Task: estimate the r²SCAN result for P substituting for Cu in amorphous Cu50Ta50 (arithmetic mean over sites) (remark: not checked against measurements; a learned potential made the glass; only 1 site gave a value; sites were chosen for an easy hop of the host's atom).
Answer: impurity–vacancy binding energy with a neighboring V_Cu (positive values mean attraction) 0.18 eV and E_m (hop into adjacent Cu vacancy) 1.71 eV